When a surface Al atom (bonded to 4 O, and to C of the adsorbate; 1.6 Å below the adsorbate-free surface's top heavy atom) beside intact adsorbed MgCp2 on amorphous Al2O3 surface with OH at an areal density of 7.2 nm⁻² (areal coverage of 0.90 per square nanometer) is calculated with r2SCAN ΔSCF on r2SCAN+rVV10 geometries (remark: its lab check passed, but had no case like this; one small patch, and a learned potential made the glass; the surface is metastable, as it has a lower form; partly dissociated, with a bond stretched by over 18%; a bond of the surface opens), the E_B(Al 2p3/2) − E_B(substrate Al 2p3/2) is 0.12 eV, the initial-state term of ΔE_B(Al 2p3/2) relative to the substrate line is 0.40 eV and the final-state relaxation term in BE(Al 2p3/2) − BE(substrate Al 2p3/2) is -0.28 eV. When a surface Al atom (bonded to 6 Ru and 4 Al, and to Ga of the adsorbate; 0.1 Å below the adsorbate-free surface's top heavy atom) beside intact adsorbed GaMe3 on bare RuAl(110) (coverage 1.00 per nm²) is calculated with PBEsol ΔSCF on r2SCAN+rVV10 geometries (remark: its lab check passed, but had no case like this; at best metastable, as a reacted form is lower), the E_B(Al 2p3/2) − E_B(substrate Al 2p3/2) is 0.20 eV. We ran PBEsol ΔSCF on r2SCAN+rVV10 geometries on an Al atom (bonded to C and Cl, and to 3 Rh of the surface) of intact adsorbed AlMe2Cl on clean Rh(111) (areal coverage of 1.01 per square nanometer) (remark: not checked against measurements; partly dissociated, with a bond stretched by over 18%; at best metastable, as a reacted form is lower) and found that its Al 2p3/2 XPS chemical shift vs. gas-phase Al(CH3)2Cl (its Al bonded to 2 C and Cl), corrected by adding the work function of the surface without the adsorbate is -2.33 eV. When a surface Al atom (bonded to 6 Ni and 3 Al, and to N of the adsorbate; 0.2 Å above the adsorbate-free surface's top heavy atom) beside intact adsorbed SiH2(NMe2)2 on bare NiAl(110) (coverage 1.08 per nm²) is calculated with r2SCAN ΔSCF on r2SCAN+rVV10 geometries (remark: its lab check passed, but had no case like this), the E_B(Al 2p3/2) − E_B(substrate Al 2p3/2) is 0.42 eV, the initial-state term of ΔE_B(Al 2p3/2) relative to the substrate line is 0.50 eV and the final-state relaxation term in BE(Al 2p3/2) − BE(substrate Al 2p3/2) is -0.08 eV. When an Al atom (in C2H5Al; bonded to C, and to 2 O of the surface) of the adsorbed product of the step O-H* + O-AlEt2* → (O)2AlEt* + C2H6 (earlier: AlEt3 monomer binds at O-H and loses Et as C2H6) on amorphous SiO2 with 4.1 OH per nm² (coverage 0.69 per nm²) is calculated with PBEsol ΔSCF on r2SCAN+rVV10 geometries (remark: not checked against measurements; one small patch, and a learned potential made the glass; the surface is metastable, as it has a lower form; the product may have lower forms), the aluminum 2p3/2 binding energy minus that of aluminum bonded to 3 carbon atoms in gaseous AlEt3 is 1.57 eV. We ran PBEsol ΔSCF on r2SCAN+rVV10 geometries on an Al atom (in C2H6Al; bonded to 2 C, and to Si of the surface) of the adsorbed product of the step Si-H* + AlMe3 → Si-AlMe2* + CH4 on (2×1)-reconstructed Si(100) surface with each dimer atom capped by one H (areal coverage of 0.85 per square nanometer) (remark: not checked against measurements; the product may have lower forms) and found that its Al 2p3/2 XPS binding energy relative to that of Al with 3 C neighbours in trimethylaluminium vapour is -1.32 eV.